First-principles data

* Mn₂ZnO₄ [I4₁/a]: DFT-PBEsol (remark: not the ground state) ΔEf -1.60 eV atom⁻¹; vs expt.: Mn2ZnO4 (hetaerolite, I41/amd): formation enthalpy -1337 kJ/mol (298.15 K)